DFT results

Nb8Ir [I4/mmm] by optB88-vdW (remark: doubtful: it includes the strain energy of another functional's geometry) -> formation enthalpy -0.18 eV per atom